{"compound": "amorphous SiBCN with 8% H (modelled as Si28B24N54C8H10)", "system": "reaction B-N + NH3 → B-NH2 + H-N of one molecule with one B-N bond, at one 1.44 Å bond picked as typical, with the attacked B bonded to 2 N and 1 C, and the leaving N to 2 B and 1 Si at angles of 98° and 129° to the bond, at the transition state", "method": "r2SCAN+rVV10", "remark": "the glass is a bond-switching model; the attacked bond doesn't fully break", "imaginary vibrational frequency with the remaining glass atoms frozen [1/cm]": 1565, "interatomic distance from the attacked B center to the leaving-group N [Å]": 1.62, "r(B_attacked–N_molecule) [Å]": 1.53, "distance d(N–H) between the molecule's N and the H being transferred [Å]": 1.34, "interatomic distance between the departing N and the migrating H [Å]": 1.31}
{"compound": "amorphous silicon oxycarbide with 9% C and no H (modelled as Si42C10O64)", "system": "reaction Si-O + NH3 → Si-NH2 + H-O of one molecule with one Si-O bond, at one 1.61 Å bond picked as typical, with the attacked Si bonded to 4 O, and the leaving O to 2 Si at an angle of 129° to the bond, at the transition state", "method": "r2SCAN+rVV10", "remark": "the glass is a bond-switching model; the attacked bond doesn't fully break", "imaginary vibrational frequency with the remaining glass atoms frozen [1/cm]": 258, "interatomic distance from the attacked Si center to the leaving-group O [Å]": 2.09, "r(Si_attacked–N_molecule) [Å]": 1.80, "distance d(N–H) between the molecule's N and the H being transferred [Å]": 1.46, "interatomic distance between the departing O and the migrating H [Å]": 1.08}
{"compound": "Si28B6P4O75 model of BPSG with three B and two P for every 14 Si", "system": "reaction P=O + NH3 → P(NH2)-OH of one molecule with one P=O bond, at one 1.45 Å bond picked as typical, with the attacked P bonded to O at 1.45, O at 1.56, O at 1.57 and O at 1.58 Å, and the double bond's O to 1 P, at the transition state", "method": "r2SCAN+rVV10", "remark": "the glass is a bond-switching model", "imaginary vibrational frequency with the remaining glass atoms frozen [1/cm]": 1332, "distance from the attacked P to the double bond's O [Å]": 1.54, "r(P_attacked–N_molecule) [Å]": 1.91, "distance d(N–H) between the molecule's N and the H being transferred [Å]": 1.32, "distance from the double bond's O to the transferred H [Å]": 1.22}
{"compound": "organosilicate glass (SiCOH) with one methyl group to three Si (modelled as Si30C10O55H30)", "system": "reaction Si-CH3 + H2O → Si-OH + CH4 of one molecule with one Si-CH3 bond, at one 1.83 Å bond picked for a low transition state, with the attacked Si bonded to 3 O and 1 C, and the leaving C to 3 H and 1 Si at angles of 110°, 111° and 112° to the bond, at the transition state", "method": "r2SCAN+rVV10", "remark": "the glass is a bond-switching model", "imaginary vibrational frequency with the remaining glass atoms frozen [1/cm]": 1220, "interatomic distance from the attacked Si center to the leaving-group C [Å]": 2.16, "r(Si_attacked–O_molecule) [Å]": 1.80, "distance d(O–H) between the molecule's O and the H being transferred [Å]": 1.19, "interatomic distance between the departing C and the migrating H [Å]": 1.41}
{"compound": "hydrogenated amorphous silicon carbide (SiC:H) with 42% H (modelled as Si40C44H60)", "system": "reaction Si-H + HCl → Si-Cl + H2 of one molecule with one Si-H bond, at one 1.49 Å bond picked for a low transition state and for a low product, with the attacked Si bonded to 1 H and 3 C, and the leaving H to 1 Si, at the transition state", "method": "r2SCAN+rVV10", "remark": "the glass is a bond-switching model", "imaginary vibrational frequency with the remaining glass atoms frozen [1/cm]": 538, "interatomic distance from the attacked Si center to the leaving-group H [Å]": 1.78, "r(Si_attacked–Cl_molecule) [Å]": 2.88, "distance d(Cl–H) between the molecule's Cl and the H being transferred [Å]": 1.76, "d(H_leaving–H_transferred) [Å]": 0.86}
{"compound": "amorphous phase of TiO2", "system": "reaction Ti-O + NH3 → Ti-NH2 + H-O of one molecule with one Ti-O bond, at the TS geometry, for one 1.92 Å bond chosen as representative, with 6 O around the Ti under attack and 3 Ti around the leaving O, at 97° and 155° to the bond", "method": "r2SCAN+rVV10", "remark": "a learned potential made the glass; other bonds change too; the attacked bond doesn't fully break", "imaginary vibrational frequency with the remaining glass atoms frozen [1/cm]": 586, "interatomic distance from the attacked Ti center to the leaving-group O [Å]": 1.93, "r(Ti_attacked–N_molecule) [Å]": 2.28, "distance d(N–H) between the molecule's N and the H being transferred [Å]": 1.27, "interatomic distance between the departing O and the migrating H [Å]": 1.15}
{"compound": "amorphous Si2N2O", "system": "reaction Si-N + H2 → Si-H + H-N of one molecule with one Si-N bond, at one 1.88 Å bond picked for a low transition state and for a low product, with the attacked Si bonded to 4 N, and the leaving N to 3 Si at angles of 89° and 156° to the bond, at the transition state", "method": "r2SCAN+rVV10", "remark": "a learned potential made the glass", "imaginary vibrational frequency with the remaining glass atoms frozen [1/cm]": 484, "interatomic distance from the attacked Si center to the leaving-group N [Å]": 2.43, "Si–H attack distance (target atom to the attacking atom of the molecule) [Å]": 1.84, "interatomic distance between the reacting molecule's attacking H and the migrating H [Å]": 0.82, "interatomic distance between the departing N and the migrating H [Å]": 1.71}
{"compound": "amorphous organosilicate dielectric (SiCOH) with a CH2 bridge fraction of 0.25 (model composition Si32C16O48H32)", "system": "reaction Si-O + H2 → Si-H + H-O of one molecule with one Si-O bond, at the TS geometry for scission of a representative 1.62 Å bond in a 138° Si–O–Si linkage, attacked Si attached to 3 O and 1 C, leaving-group O to 2 Si", "method": "r2SCAN+rVV10", "remark": "the glass is a bond-switching model", "imaginary vibrational frequency with the remaining glass atoms frozen [1/cm]": 1012, "interatomic distance from the attacked Si center to the leaving-group O [Å]": 1.82, "Si–H attack distance (target atom to the attacking atom of the molecule) [Å]": 1.66, "interatomic distance between the reacting molecule's attacking H and the migrating H [Å]": 1.15, "interatomic distance between the departing O and the migrating H [Å]": 1.12}
{"compound": "carbon-doped oxide (SiCOH) with two CH3 for every three Si (amorphous Si27C18O45H54 model)", "system": "reaction Si-O + H2 → Si-H + H-O of one molecule with one Si-O bond, at the TS geometry for scission of a representative 1.64 Å bond in a 134° Si–O–Si linkage, attacked Si attached to 3 O and 1 C, leaving-group O to 2 Si", "method": "r2SCAN+rVV10", "remark": "the glass is a bond-switching model", "imaginary vibrational frequency with the remaining glass atoms frozen [1/cm]": 437, "interatomic distance from the attacked Si center to the leaving-group O [Å]": 1.92, "Si–H attack distance (target atom to the attacking atom of the molecule) [Å]": 1.65, "interatomic distance between the reacting molecule's attacking H and the migrating H [Å]": 1.25, "interatomic distance between the departing O and the migrating H [Å]": 1.07}
{"compound": "amorphous SiO2", "system": "reaction Si-O + H2O → Si-OH + H-O of one molecule with one Si-O bond, at one 1.63 Å bond picked as typical, with the attacked Si bonded to 4 O, and the leaving O to 2 Si at an angle of 126° to the bond, at the transition state", "method": "r2SCAN+rVV10", "remark": "a learned potential made the glass", "imaginary vibrational frequency with the remaining glass atoms frozen [1/cm]": 556, "interatomic distance from the attacked Si center to the leaving-group O [Å]": 1.85, "r(Si_attacked–O_molecule) [Å]": 1.79, "distance d(O–H) between the molecule's O and the H being transferred [Å]": 1.34, "interatomic distance between the departing O and the migrating H [Å]": 1.09}
{"compound": "BSG oxide with a 4:15 B-to-Si atomic ratio (simulation cell Si30B8O72)", "system": "reaction Si-O + HF → Si-F + H-O of one molecule with one Si-O bond, at the top of the reaction barrier for one typical 1.61 Å bond, first shell of attacked Si: 4 O, of departing O: 2 Si, starting angle at O 148°", "method": "r2SCAN+rVV10", "remark": "the glass is a bond-switching model", "imaginary vibrational frequency with the remaining glass atoms frozen [1/cm]": 256, "interatomic distance from the attacked Si center to the leaving-group O [Å]": 1.80, "r(Si_attacked–F_molecule) [Å]": 1.89, "distance d(F–H) between the molecule's F and the H being transferred [Å]": 1.29, "interatomic distance between the departing O and the migrating H [Å]": 1.09}
{"compound": "amorphous phase of Al2SiO5", "system": "reaction Si-O + H2O → Si-OH + H-O of one molecule with one Si-O bond, at one 1.61 Å bond picked for a low transition state, with the attacked Si bonded to 4 O, and the leaving O to 1 Si and 1 Al at an angle of 122° to the bond, at the transition state", "method": "r2SCAN+rVV10", "remark": "a learned potential made the glass; other bonds change too; the attacked bond doesn't fully break", "imaginary vibrational frequency with the remaining glass atoms frozen [1/cm]": 159, "interatomic distance from the attacked Si center to the leaving-group O [Å]": 1.67, "r(Si_attacked–O_molecule) [Å]": 2.65, "distance d(O–H) between the molecule's O and the H being transferred [Å]": 1.27, "interatomic distance between the departing O and the migrating H [Å]": 1.16}